Computed values

Crystal  Space group  Functional  Result
Ti3In  I4/mmm  MACE-MPA-0 (machine-learned potential)  average volume per atom 18 Å^3/atom
Sn4Ge2Si3C3  #8  PBEsol  B_0 86 GPa
Cd2Zn2SeTe3  #160  r2SCAN+D3(BJ)-ATM+SOC  calculated min. direct gap 0.690 eV
HfAu2Al  #194  r2SCAN  enthalpy of formation -0.5 eV per atom